Computed values

Calculations on gaseous [PbI2]2 with PBE0-D3(BJ) yield a closest Pb-I separation between the central atom and its ligands of 2.834 Å, a maximum centre–ligand Pb–I bond distance of 3.066 Å, an IAO atomic charge at the Pb centre of 0.49 e, a net atomic charge of the central lead atom by Bader partitioning of 0.95 e and a spacing between the two central atoms of 3.898 Å.